Q: What does r²SCAN+rVV10 give for a surface O atom (bonded to 2 H and Hf; donating an H bond to Cl, donating an H bond to O; 0.1 Å below the adsorbate-free surface's top heavy atom) beside reacted Si2Cl6 (split into Cl5Si2 (on O) and Cl (with no bond to the surface)) on OH-terminated amorphous HfO2 (6.7 OH nm⁻²) (at a coverage of 0.84/nm²) (remark: one small patch, and a learned potential made the glass; other products may be lower)?
A: The shortest bond length O-H is 0.99 Å, the longest bond length O-H is 1.00 Å, the bond length O-Hf is 2.24 Å, the hydrogen-bond length from H to its acceptor (donated to O) is 1.68 Å and the hydrogen-bond length from H to its acceptor (donated to Cl) is 2.21 Å.